Relaxed structures from a DFT study of Br on As's site in In3AlAs4 (P-43m)

They can include metastable forms and reference structures, such as a clean host or a free molecule. Learned potentials proposed many of the starting structures, and made any amorphous part.

A periodic cell (Al6As23BrIn18), relaxed in HSE06:
48
Lattice="-5.9727 -5.9727 5.9727 -5.9727 5.9727 5.9727 -5.9727 0 -11.9455" pbc="T T T"
In -9.061 -0.129 -8.839
As -7.513 1.422 -7.36
As -10.371 -1.665 -7.103
Al -5.864 0.041 -6.122
Al -11.9 -0.062 -5.96
In -9.033 3.004 -5.905
In -8.683 -3.398 -5.48
Br -11.517 -4.565 -4.621
As -7.234 -1.373 -4.627
As -4.564 1.493 -4.625
As -10.549 1.426 -4.505
In -8.838 0.02 -3.108
In -3.069 -0.005 -3.125
In -5.885 -2.913 -2.981
In -11.879 3.095 -2.965
In -14.987 0.113 -2.928
In -12.279 -2.669 -2.681
As -10.32 4.817 -1.726
As -10.339 -1.428 -1.486
As -13.271 1.444 -1.456
As -7.378 1.449 -1.46
As -4.474 -1.402 -1.408
Al -0.433 -0.21 -0.19
In -8.981 3.099 -0.173
Al -11.824 -0.014 -0.08
In -8.845 -3.021 -0.001
Al -5.961 0.012 0.001
As -13.294 -1.426 1.338
As -10.471 1.508 1.352
As -7.421 4.515 1.397
As -7.357 -1.426 1.454
As -4.553 1.39 1.509
In -14.66 0.469 2.58
In -8.95 0.04 2.928
In -11.927 -2.947 2.976
In -5.995 2.996 3.003
In -5.937 -2.914 3.111
As -7.555 -4.534 4.408
As -10.474 -1.415 4.534
As -7.38 1.385 4.551
As -13.236 1.455 4.552
As -4.595 4.586 4.583
In -8.998 -3.037 6.005
Al -11.927 -0.035 5.988
In -9.03 2.851 5.972
As -7.522 -1.349 7.408
As -7.57 4.411 7.442
As -10.619 1.436 7.466

A periodic cell (Al6As23BrIn18, charge +1, net moment 1 μB), relaxed in HSE06 with forces of up to 0.15 eV/Å left:
48
Lattice="-5.9727 -5.9727 5.9727 -5.9727 5.9727 5.9727 -5.9727 0 -11.9455" pbc="T T T"
As -7.391 1.465 -7.437
In -8.766 -2.77 -6.186
Al -5.999 0.053 -5.969
In -8.979 2.955 -5.997
Br -10.405 -4.867 -4.85
As -13.385 -1.433 -4.528
As -7.403 -1.387 -4.491
As -10.516 1.411 -4.549
As -4.533 1.434 -4.548
In -5.952 -2.957 -2.969
In -2.997 -0.012 -3.007
In -11.933 2.972 -3.035
In -11.863 -2.885 -2.935
In -8.996 0.016 -2.944
As -13.369 1.419 -1.468
As -4.543 -1.41 -1.426
As -7.406 1.45 -1.445
As -10.57 4.531 -1.416
As -10.526 -1.33 -1.321
In -8.987 -2.949 0.025
Al -5.992 0.001 -0.013
In -8.959 2.981 0.001
Al -11.943 0.081 0.068
As -13.365 -1.464 1.397
As -1.467 -1.451 1.433
As -7.408 -1.421 1.438
As -4.546 1.413 1.395
As -7.412 4.549 1.411
As -10.506 1.479 1.479
In -6.003 2.936 2.916
In -11.921 -2.996 2.983
In -5.983 -2.994 2.959
In -8.963 -0.005 2.994
In -2.991 0.037 2.975
In -14.722 -0.223 3.198
As -4.544 4.458 4.449
As -7.428 -4.531 4.514
As -10.517 -1.431 4.54
As -4.588 -1.405 4.519
As -7.412 1.434 4.529
As -13.37 1.489 4.575
Al -6.118 5.762 5.754
In -8.976 2.975 5.944
In -8.966 -2.98 5.986
Al -11.941 0.006 5.975
Al -6.014 0.01 5.991
As -10.521 1.447 7.395
In -8.987 -0.004 8.925

A periodic cell (Al6As23BrIn18, charge -2), relaxed in HSE06:
48
Lattice="-5.9727 -5.9727 5.9727 -5.9727 5.9727 5.9727 -5.9727 0 -11.9455" pbc="T T T"
As -7.507 1.431 -7.395
As -10.334 -1.64 -7.183
Al -5.99 0.008 -6.087
Al -11.895 -0.152 -5.913
In -8.956 3.033 -5.906
In -8.626 -3.321 -5.542
Br -11.398 -4.488 -5.441
As -7.253 -1.34 -4.478
As -10.509 1.416 -4.543
As -13.153 -1.657 -4.373
In -3.258 -0.03 -3.248
In -14.816 -0.108 -3.019
In -8.914 0.037 -2.984
In -11.863 3.034 -2.98
In -5.937 -2.974 -2.89
In -11.467 -3.349 -2.656
As -10.409 4.767 -1.635
As -13.295 1.413 -1.49
As -4.49 -1.428 -1.387
As -7.375 1.483 -1.428
As -10.411 -1.317 -1.308
In -9.041 3.061 -0.131
Al -11.96 0.006 0.049
Al -5.957 0.014 -0.003
In -8.834 -2.91 0.063
As -10.65 -4.399 1.276
As -4.503 1.394 1.417
As -10.51 1.491 1.432
As -7.458 4.49 1.413
As -7.289 -1.403 1.533
As -13.556 -1.214 1.525
In -15.103 0.899 2.76
In -12.038 -2.859 2.94
In -6.002 2.886 2.945
In -8.971 0.012 2.985
In -5.894 -3.026 3.119
In -3.06 -0.093 3.054
As -7.696 -4.606 4.239
As -4.568 4.457 4.453
As -10.488 -1.46 4.572
As -7.368 1.339 4.589
As -13.311 1.437 4.642
Al -6.448 5.643 5.508
In -8.849 -3.003 6.009
Al -11.933 -0.05 6.015
In -8.989 2.859 6.006
As -7.486 4.455 7.397
As -10.511 1.341 7.481

A periodic cell (Al6As23BrIn18, charge -4), relaxed in HSE06:
48
Lattice="-5.9727 -5.9727 5.9727 -5.9727 5.9727 5.9727 -5.9727 0 -11.9455" pbc="T T T"
In -8.943 -0.035 -8.868
As -7.273 1.565 -7.615
As -10.375 -1.532 -7.239
Al -5.937 0.086 -6.166
In -8.866 2.918 -5.997
Al -11.915 -0.077 -5.948
Br -11.327 -4.686 -5.502
In -8.949 -2.992 -5.188
As -7.168 -1.166 -4.459
As -10.507 1.433 -4.541
As -13.211 -1.551 -4.434
In -3.221 -0.032 -3.243
In -11.174 -3.025 -3.035
In -5.979 -2.919 -2.897
In -14.796 -0.053 -2.918
In -8.921 0.074 -2.937
In -11.973 2.885 -2.886
As -10.459 4.62 -1.589
As -4.497 -1.406 -1.385
As -7.349 1.516 -1.391
As -10.447 -1.201 -1.217
As -13.525 1.538 -1.232
In -9.079 3.005 -0.074
Al -5.94 0.038 0.002
In -8.827 -2.839 0.051
Al -12.051 0.071 0.114
As -10.564 -4.407 1.246
As -4.469 1.387 1.406
As -7.453 4.496 1.382
As -7.281 -1.355 1.54
As -13.548 -1.317 1.517
As -10.551 1.486 1.511
In -15.174 0.654 2.783
In -11.998 -2.906 2.906
In -5.994 2.883 2.886
In -8.98 0.015 3.012
In -5.897 -3.001 3.121
As -7.68 -4.611 4.268
As -4.562 4.382 4.434
As -10.518 -1.446 4.566
As -7.396 1.403 4.568
As -13.334 1.466 4.636
Al -6.477 5.525 5.48
In -8.868 -2.966 6.004
Al -11.944 0.015 6.008
In -9.034 2.87 6.023
As -7.492 4.398 7.425
As -10.516 1.34 7.517

A periodic cell (Al6As23BrIn18, charge -3, net moment 1 μB), relaxed in HSE06:
48
Lattice="-5.9727 -5.9727 5.9727 -5.9727 5.9727 5.9727 -5.9727 0 -11.9455" pbc="T T T"
In -9 -0.09 -8.882
As -7.435 1.468 -7.461
As -10.346 -1.616 -7.2
Al -5.97 0.029 -6.112
Al -11.89 -0.13 -5.922
In -8.916 3.007 -5.932
Br -11.42 -4.541 -5.447
In -8.722 -3.248 -5.439
As -7.226 -1.287 -4.477
As -10.496 1.42 -4.543
As -13.168 -1.629 -4.396
In -3.237 -0.048 -3.262
In -14.812 -0.1 -3
In -8.912 0.036 -2.966
In -5.955 -2.958 -2.888
In -11.892 2.977 -2.947
In -11.393 -3.235 -2.763
As -10.424 4.704 -1.614
As -4.487 -1.423 -1.39
As -13.366 1.435 -1.416
As -7.359 1.491 -1.421
As -10.415 -1.268 -1.259
In -9.06 3.026 -0.112
Al -5.948 0.021 -0.004
In -8.82 -2.897 0.053
Al -11.988 0.025 0.082
As -10.609 -4.417 1.254
As -4.487 1.379 1.419
As -7.446 4.476 1.393
As -7.284 -1.389 1.533
As -13.551 -1.246 1.537
As -10.525 1.484 1.471
In -15.166 0.818 2.759
In -12.009 -2.883 2.914
In -5.994 2.877 2.93
In -8.974 0.004 2.994
In -5.894 -3.021 3.114
As -7.697 -4.612 4.238
As -4.569 4.434 4.45
As -10.492 -1.466 4.568
As -7.373 1.349 4.583
As -13.325 1.431 4.625
Al -6.464 5.604 5.491
In -8.857 -2.998 6.01
Al -11.936 -0.035 6.001
In -8.999 2.858 6.005
As -7.482 4.426 7.402
As -10.514 1.338 7.484

A periodic cell (Al6As23BrIn18, charge -1, net moment 1 μB), relaxed in HSE06 with forces of up to 0.10 eV/Å left:
48
Lattice="-5.9727 -5.9727 5.9727 -5.9727 5.9727 5.9727 -5.9727 0 -11.9455" pbc="T T T"
As -7.473 1.424 -7.402
As -10.368 -1.602 -7.218
Al -5.986 -0.002 -6.065
Al -11.9 -0.12 -5.918
In -8.949 3.042 -5.914
In -8.702 -3.208 -5.642
Br -11.356 -4.514 -5.376
As -4.681 1.561 -4.668
As -7.265 -1.375 -4.46
As -10.505 1.425 -4.541
As -13.192 -1.616 -4.403
In -3.239 -0.025 -3.224
In -14.831 -0.087 -2.998
In -8.92 0.033 -2.991
In -11.874 3.041 -2.981
In -11.584 -3.202 -2.726
As -10.422 4.76 -1.615
As -13.3 1.411 -1.454
As -4.496 -1.439 -1.401
As -7.379 1.47 -1.438
As -10.384 -1.344 -1.306
In -9.007 3.069 -0.124
Al -5.96 -0.001 -0.011
In -8.828 -2.958 0.072
Al -11.943 -0.003 0.054
As -4.513 1.39 1.414
As -10.489 1.488 1.417
As -7.45 4.498 1.427
As -7.302 -1.415 1.52
As -13.535 -1.219 1.521
In -15.086 0.79 2.807
In -6.004 2.884 2.945
In -12.028 -2.857 2.965
In -3.047 -0.077 3.031
In -8.959 0.01 2.979
In -5.904 -3.029 3.095
In -11.899 2.961 3.082
As -7.67 -4.608 4.262
As -4.563 4.452 4.452
As -10.473 -1.452 4.571
As -7.372 1.346 4.585
As -13.292 1.408 4.653
Al -6.433 5.635 5.52
In -8.868 -3.018 5.999
Al -11.913 -0.061 6.033
In -8.994 2.862 5.994
As -7.491 4.45 7.394
As -10.5 1.346 7.483

A periodic cell (Al6As23BrIn18, charge +2), relaxed in DD-RSH-CAM:
48
Lattice="-5.9727 -5.9727 5.9727 -5.9727 5.9727 5.9727 -5.9727 0 -11.9455" pbc="T T T"
As -7.418 -1.44 -10.494
As -7.424 1.384 -7.403
In -8.763 -2.803 -6.166
Al -5.947 0.028 -5.951
In -8.984 2.962 -5.973
Br -10.548 -4.566 -4.58
As -7.363 -1.406 -4.505
As -10.513 1.409 -4.544
As -4.535 1.435 -4.528
In -8.946 0.026 -2.984
In -2.989 -0.017 -2.991
In -11.933 2.967 -3.012
In -12.139 -2.794 -2.798
As -13.362 1.384 -1.456
As -10.469 -1.404 -1.4
As -4.54 -1.418 -1.423
As -7.398 1.44 -1.435
As -10.552 4.533 -1.424
In -8.956 -2.997 0.036
Al -11.91 0.029 0.022
Al -5.986 -0.004 -0.01
In -8.943 2.987 0.004
As -13.359 -1.447 1.377
As -7.399 -1.427 1.427
As -10.484 1.433 1.438
As -4.577 1.432 1.426
As -7.401 4.558 1.421
In -5.978 -3.008 2.947
In -11.935 -2.986 2.991
In -8.942 -0.012 2.994
In -3.034 0.005 2.956
In -11.891 2.983 2.984
In -5.998 2.989 2.976
In -14.73 -0.191 3.171
As -7.417 -4.523 4.527
As -10.519 -1.422 4.536
As -4.588 -1.436 4.529
As -7.396 1.428 4.542
As -13.34 1.475 4.566
Al -6.113 5.844 5.837
In -8.957 2.985 5.948
In -9.007 -3.012 5.961
Al -11.931 -0.005 5.976
Al -5.974 0.018 5.972
As -7.425 -1.434 7.353
As -10.508 1.438 7.38
In -8.985 0.002 8.92
As -10.501 -1.438 10.501

A periodic cell (Al6As23BrIn18, charge +1, net moment 1 μB), relaxed in DD-RSH-CAM:
48
Lattice="-5.9727 -5.9727 5.9727 -5.9727 5.9727 5.9727 -5.9727 0 -11.9455" pbc="T T T"
As -7.447 1.428 -7.413
As -10.474 -1.484 -7.323
Al -5.892 0.114 -6.008
In -9.026 2.977 -5.981
In -8.846 -2.978 -5.813
As -7.265 -1.296 -4.581
As -10.535 1.425 -4.546
Br -10.929 -4.85 -4.419
In -5.92 -2.918 -3.042
In -8.896 0.044 -3.049
In -3.005 0.017 -3.02
In -11.959 2.994 -3.011
In -12.169 -2.744 -2.808
As -10.428 -1.382 -1.455
As -7.391 1.47 -1.451
As -10.523 4.569 -1.465
As -4.528 -1.405 -1.433
As -13.374 1.454 -1.439
Al -11.906 0.052 -0.058
In -8.9 -2.942 0.006
Al -5.964 0.033 -0.023
In -8.969 2.994 -0.021
As -13.353 -1.426 1.322
As -10.47 -4.461 1.405
As -7.354 -1.397 1.427
As -10.503 1.437 1.415
As -4.563 1.44 1.441
As -7.429 4.564 1.397
In -11.938 -2.952 2.961
In -5.945 -2.954 3.012
In -8.945 0.004 2.964
In -3.049 -0.032 2.995
In -6.005 3.01 2.961
In -14.709 -0.146 3.112
As -7.441 -4.51 4.514
As -10.522 -1.399 4.524
As -7.399 1.43 4.523
As -13.317 1.512 4.519
Al -6.226 5.795 5.846
Al -5.953 0.009 5.936
In -9.022 2.916 5.94
In -9.013 -2.995 5.964
Al -11.957 0.006 5.959
As -7.451 -1.383 7.342
As -10.57 1.425 7.407
As -7.519 4.461 7.406
In -8.984 0.052 8.957
As -10.541 -1.409 10.501

A periodic cell (Al6As23BrIn18), relaxed in DD-RSH-CAM:
48
Lattice="-5.9727 -5.9727 5.9727 -5.9727 5.9727 5.9727 -5.9727 0 -11.9455" pbc="T T T"
In -9.063 -0.133 -8.836
As -7.511 1.419 -7.359
As -10.369 -1.667 -7.093
Al -5.862 0.042 -6.127
Al -11.898 -0.065 -5.96
In -9.033 3.002 -5.903
In -8.694 -3.396 -5.48
Br -11.518 -4.565 -4.62
As -7.231 -1.372 -4.639
As -4.57 1.493 -4.629
As -10.555 1.423 -4.506
In -8.835 0.019 -3.113
In -3.071 -0.005 -3.128
In -5.888 -2.911 -2.981
In -11.877 3.097 -2.962
In -14.987 0.116 -2.928
In -12.274 -2.672 -2.685
As -10.318 4.825 -1.729
As -10.335 -1.427 -1.486
As -13.27 1.445 -1.451
As -7.377 1.445 -1.456
As -4.474 -1.399 -1.403
Al -0.432 -0.207 -0.187
In -8.985 3.099 -0.177
Al -11.823 -0.017 -0.084
In -8.843 -3.024 0
Al -5.96 0.013 0.002
As -13.294 -1.421 1.337
As -10.478 1.507 1.346
As -7.419 4.513 1.395
As -7.354 -1.423 1.453
As -4.555 1.387 1.51
In -14.67 0.471 2.579
In -8.951 0.042 2.926
In -11.929 -2.946 2.978
In -5.992 2.999 3.007
In -5.934 -2.91 3.115
As -7.551 -4.536 4.408
As -10.473 -1.412 4.537
As -13.234 1.447 4.552
As -7.375 1.38 4.553
As -4.594 4.593 4.591
In -8.997 -3.039 6.006
Al -11.927 -0.038 5.989
In -9.03 2.847 5.972
As -7.519 -1.346 7.405
As -7.568 4.413 7.441
As -10.626 1.434 7.465

A periodic cell (Al6As23BrIn18, charge +1, net moment 1 μB), relaxed in DD-RSH-CAM:
48
Lattice="-5.9727 -5.9727 5.9727 -5.9727 5.9727 5.9727 -5.9727 0 -11.9455" pbc="T T T"
As -7.365 1.461 -7.453
In -8.784 -2.779 -6.169
Al -6.004 0.054 -5.965
In -8.965 2.952 -6.01
Br -10.41 -4.875 -4.861
As -10.512 1.409 -4.561
As -13.362 -1.443 -4.538
As -7.404 -1.381 -4.491
As -4.543 1.432 -4.545
In -5.955 -2.954 -2.969
In -2.996 -0.008 -3.003
In -11.938 2.967 -3.038
In -11.824 -2.889 -2.949
In -8.996 0.023 -2.941
As -13.373 1.414 -1.461
As -4.55 -1.404 -1.42
As -7.405 1.451 -1.435
As -10.591 4.536 -1.413
As -10.528 -1.322 -1.312
In -8.988 -2.949 0.031
Al -5.994 0.004 -0.013
In -8.97 2.989 -0.001
Al -11.953 0.084 0.073
As -13.37 -1.455 1.395
As -7.402 -1.415 1.437
As -1.46 -1.447 1.425
As -4.546 1.405 1.392
As -7.413 4.554 1.406
As -10.512 1.473 1.476
In -6.004 2.934 2.91
In -11.928 -2.989 2.987
In -5.978 -2.998 2.956
In -8.966 -0.006 2.999
In -2.986 0.032 2.977
In -14.744 -0.213 3.194
As -4.546 4.458 4.45
As -7.415 -4.534 4.522
As -10.524 -1.426 4.549
As -4.595 -1.402 4.523
As -7.409 1.432 4.532
As -13.372 1.489 4.576
Al -6.106 5.767 5.761
In -8.978 2.975 5.945
In -8.964 -2.983 5.984
Al -11.946 0.009 5.975
Al -6.012 0.014 5.987
As -10.519 1.434 7.391
In -8.975 -0.018 8.924

A periodic cell (Al6As23BrIn18, charge -2), relaxed in DD-RSH-CAM:
48
Lattice="-5.9727 -5.9727 5.9727 -5.9727 5.9727 5.9727 -5.9727 0 -11.9455" pbc="T T T"
As -7.507 1.435 -7.399
As -10.331 -1.64 -7.174
Al -5.991 0.01 -6.096
Al -11.894 -0.156 -5.912
In -8.955 3.034 -5.903
In -8.632 -3.319 -5.54
Br -11.397 -4.491 -5.44
As -7.249 -1.336 -4.485
As -10.514 1.413 -4.547
As -13.144 -1.659 -4.369
In -3.267 -0.031 -3.255
In -14.813 -0.109 -3.019
In -8.916 0.036 -2.987
In -11.86 3.036 -2.979
In -5.94 -2.976 -2.889
In -11.466 -3.347 -2.662
As -10.405 4.775 -1.638
As -13.297 1.415 -1.489
As -4.49 -1.426 -1.382
As -7.372 1.48 -1.426
As -10.418 -1.313 -1.306
In -9.043 3.061 -0.134
Al -11.966 0.008 0.049
Al -5.955 0.014 -0.003
In -8.831 -2.909 0.061
As -10.659 -4.395 1.266
As -4.503 1.394 1.414
As -10.516 1.49 1.428
As -7.457 4.49 1.412
As -7.283 -1.401 1.534
As -13.559 -1.207 1.528
In -15.105 0.892 2.759
In -12.039 -2.858 2.94
In -6.001 2.886 2.947
In -8.971 0.013 2.984
In -5.891 -3.026 3.125
In -3.062 -0.094 3.055
As -7.698 -4.61 4.237
As -4.568 4.462 4.458
As -10.487 -1.46 4.576
As -7.363 1.334 4.594
As -13.311 1.425 4.644
Al -6.449 5.645 5.507
In -8.843 -3.003 6.011
Al -11.931 -0.054 6.018
In -8.986 2.858 6.008
As -7.48 4.46 7.398
As -10.514 1.337 7.481

A periodic cell (Al6As23BrIn18, charge -4), relaxed in DD-RSH-CAM:
48
Lattice="-5.9727 -5.9727 5.9727 -5.9727 5.9727 5.9727 -5.9727 0 -11.9455" pbc="T T T"
In -8.942 -0.035 -8.866
As -7.266 1.573 -7.625
As -10.367 -1.536 -7.229
Al -5.936 0.089 -6.179
In -8.863 2.917 -5.998
Al -11.912 -0.083 -5.946
Br -11.327 -4.682 -5.498
In -8.95 -2.99 -5.186
As -7.165 -1.161 -4.47
As -10.511 1.432 -4.546
As -13.201 -1.554 -4.427
In -3.227 -0.034 -3.248
In -11.171 -3.021 -3.035
In -5.985 -2.921 -2.898
In -14.792 -0.053 -2.916
In -8.925 0.07 -2.941
In -11.973 2.882 -2.883
As -10.456 4.626 -1.599
As -4.499 -1.407 -1.382
As -7.348 1.511 -1.39
As -10.458 -1.197 -1.213
As -13.534 1.543 -1.223
In -9.082 3.005 -0.078
In -8.826 -2.839 0.048
Al -5.939 0.038 0.001
Al -12.062 0.074 0.118
As -10.57 -4.407 1.237
As -4.468 1.383 1.403
As -7.451 4.495 1.379
As -7.274 -1.353 1.54
As -13.557 -1.311 1.52
As -10.556 1.481 1.508
In -15.176 0.655 2.78
In -12 -2.906 2.904
In -5.992 2.883 2.888
In -8.98 0.014 3.014
In -5.894 -3.001 3.126
As -7.68 -4.613 4.269
As -4.561 4.386 4.441
As -10.521 -1.447 4.57
As -7.39 1.398 4.574
As -13.338 1.455 4.634
Al -6.475 5.53 5.481
In -8.863 -2.965 6.007
Al -11.944 0.013 6.008
In -9.031 2.87 6.026
As -7.483 4.403 7.427
As -10.519 1.335 7.519

A periodic cell (Al6As23BrIn18, charge -3, net moment 1 μB), relaxed in DD-RSH-CAM:
48
Lattice="-5.9727 -5.9727 5.9727 -5.9727 5.9727 5.9727 -5.9727 0 -11.9455" pbc="T T T"
In -9 -0.093 -8.881
As -7.434 1.473 -7.468
As -10.339 -1.619 -7.19
Al -5.972 0.032 -6.123
Al -11.888 -0.136 -5.919
In -8.914 3.01 -5.931
Br -11.419 -4.542 -5.444
In -8.726 -3.248 -5.436
As -7.224 -1.284 -4.486
As -10.499 1.419 -4.548
As -13.157 -1.631 -4.39
In -3.243 -0.05 -3.269
In -14.811 -0.104 -3
In -8.914 0.035 -2.969
In -5.959 -2.959 -2.888
In -11.89 2.978 -2.945
In -11.389 -3.233 -2.767
As -10.42 4.713 -1.62
As -4.488 -1.421 -1.386
As -13.371 1.437 -1.413
As -7.356 1.488 -1.421
As -10.423 -1.265 -1.256
In -9.062 3.026 -0.116
Al -5.947 0.021 -0.004
In -8.819 -2.898 0.051
Al -11.996 0.027 0.083
As -10.618 -4.415 1.243
As -4.487 1.376 1.417
As -7.443 4.475 1.391
As -7.279 -1.387 1.533
As -13.555 -1.238 1.541
As -10.53 1.483 1.467
In -15.167 0.814 2.759
In -12.01 -2.881 2.912
In -5.994 2.877 2.933
In -8.975 0.004 2.994
In -5.89 -3.019 3.118
As -7.699 -4.613 4.236
As -4.57 4.44 4.457
As -10.491 -1.468 4.572
As -7.367 1.341 4.589
As -13.324 1.419 4.626
Al -6.466 5.608 5.49
In -8.852 -2.997 6.016
Al -11.934 -0.039 6.002
In -8.996 2.858 6.006
As -7.475 4.432 7.403
As -10.516 1.334 7.484

A periodic cell (Al6As23BrIn18, charge -1, net moment 1 μB), relaxed in DD-RSH-CAM with forces of up to 0.11 eV/Å left:
48
Lattice="-5.9727 -5.9727 5.9727 -5.9727 5.9727 5.9727 -5.9727 0 -11.9455" pbc="T T T"
As -7.471 1.428 -7.406
As -10.365 -1.603 -7.209
Al -5.987 0 -6.072
Al -11.899 -0.123 -5.917
In -8.947 3.043 -5.912
In -8.708 -3.211 -5.634
Br -11.357 -4.52 -5.377
As -4.691 1.565 -4.678
As -7.26 -1.371 -4.467
As -10.509 1.422 -4.545
As -13.183 -1.618 -4.4
In -3.248 -0.025 -3.231
In -14.828 -0.088 -2.998
In -8.921 0.031 -2.993
In -11.872 3.042 -2.979
In -11.576 -3.205 -2.732
As -10.418 4.768 -1.619
As -4.497 -1.437 -1.397
As -13.301 1.413 -1.45
As -7.377 1.466 -1.437
As -10.39 -1.34 -1.302
In -9.008 3.07 -0.128
Al -5.959 -0.001 -0.011
In -8.826 -2.958 0.07
Al -11.948 -0.002 0.055
As -4.514 1.389 1.411
As -10.493 1.487 1.412
As -7.449 4.499 1.426
As -7.295 -1.413 1.52
As -13.539 -1.211 1.524
In -15.089 0.79 2.805
In -6.003 2.884 2.947
In -12.031 -2.854 2.965
In -3.049 -0.077 3.033
In -8.96 0.012 2.977
In -5.901 -3.029 3.101
In -11.902 2.959 3.083
As -7.672 -4.611 4.26
As -4.563 4.458 4.457
As -10.473 -1.451 4.575
As -7.367 1.341 4.59
As -13.292 1.396 4.653
Al -6.435 5.635 5.518
In -8.863 -3.018 6.002
Al -11.912 -0.065 6.035
In -8.992 2.861 5.996
As -7.485 4.455 7.395
As -10.503 1.342 7.483
